Simulation summary

SnLiKF6 (P-31c, #163) by DFT (r2SCAN) => number of 3p electrons per potassium atom in filled states 6.0, occupied K 3p band center relative to the valence band maximum -8.34 eV, number of 5s electrons per tin atom in filled states 0.5, occupied Sn 5s band center relative to the valence band maximum -4.65 eV, number of 5p electrons per tin atom in filled states 0.7, occupied Sn 5p band center relative to the valence band maximum -2.43 eV
Zn2Ba2SbAsF2 (P4mm, #99) by DFT (r2SCAN) => average electron effective mass 0.19 m_e
ordered In0.5Al0.5Se (I4/mcm, #140) by hybrid DFT (HSE06) => computed band gap including spin-orbit coupling 0.00 eV
rubidium copper trichloride (C2/c, #15) by hybrid DFT (HSE06) => largest sphere-integrated Cu moment magnitude 0.66 μB, largest sphere-integrated Cl moment magnitude 0.13 μB
Li2CrVO4 (P2/m) by r2SCAN+U => electron effective mass perpendicular to the bc plane 2.2 m_e, electron effective mass along the b axis 4.3 m_e, electron effective mass m_e* along the c direction 5.4 m_e
Ni4LaCa (F-43m, #216) by DFT (r2SCAN) => unscreened plasma energy of the conduction electrons 3.20 eV, lowest-energy plasmon 9.98 eV, localized surface plasmon resonance quality factor −ε_1/ε_2 at 633 nm 0.17, solar energy absorption of an opaque layer 41 %, daylight transmission at 10 nm thickness 26 %, mean interband ε″ (800–2500 nm) 45
TiFeNiSn (F-43m) by DFT (r2SCAN) => Ti-3d N(E_F) per eV per Ti atom 0.79, Fe-3d N(E_F) per eV per Fe atom 0.41, Ni-3d N(E_F) per eV per Ni atom 0.64, Sn-5s N(E_F) per eV per Sn atom 0.013, Sn-5p N(E_F) per eV per Sn atom 0.19
Rh5CoSc6 (Cmmm, #65) by DFT (r2SCAN) => number of 3d electrons per scandium atom in filled states 1.8, centroid of the occupied Sc 3d PDOS (E_F = 0) -2.48 eV, number of 3d electrons per cobalt atom in filled states 7.9, centroid of the occupied Co 3d PDOS (E_F = 0) -1.89 eV, number of 4d electrons per rhodium atom in filled states 8.4, centroid of the occupied Rh 4d PDOS (E_F = 0) -2.88 eV